DFT results

With HSE, we obtain for Cu₃Mg₃S₄Te₂ (P3m1, trigonal) (at 4 GPa) a volume per atom of 21.2 Å^3/atom. Calculations on magnesium nitride (Mg₃N₂) (P6₃/mmc, hexagonal) (+1% biaxial strain in the (0001) plane) with GGA-PBEsol yield a volume per atom of 12.8 Å^3/atom.